RPBE ΔSCF on r2SCAN+rVV10 geometries predicts that a surface Ir atom (bonded to 9 Ir, and to C of the adsorbate; 0.1 Å above the adsorbate-free surface's top heavy atom) beside the adsorbed product of the step InMe3 → InMe2* + Me* on bare Ir(111) (coverage 0.98 per nm²) (remark: its lab check passed, but had no case like this; the product may have lower forms) has an Ir 4f7/2 BE (vs. E_F, one-point calibration to experiment) of 60.50 eV and an Ir 4f7/2 chemical shift referenced to the substrate's own Ir 4f7/2 line of -0.31 eV.